Computed values

formula & space group & system & method & work function [eV] \\
\hline
GeNi₃Se₄(100) surface & I4̄2m & 8.1 Å film & HISS & 5.17 \\
Ni₂YZn₄ & - & film with its surfaces parallel to the (100) planes, about 10 Å thick (on the ordered crystal's own axes), with Ag for the outermost Zn & HISS & 4.01 \\
CsKAgSb & Ama2 & (110) surface, 7.7 Å film & DFT (PBEsol) & 2.55 \\
TiSiNbGe3 & C2 & (100) surface, 8.6 Å film & DFT (PBEsol) & 4.37 \\